Simulation summary

With DFT (PBEsol), we obtain for diffusion of the pair of substitutional Ni and a vacancy on Cu sites along the (112)[1-10] symmetric tilt grain boundary in θ-CuAl2 (remark: not checked against measurements) a segregation energy relative to the same defect in bulk CuAl₂ (negative = favourable) of -1.02 eV.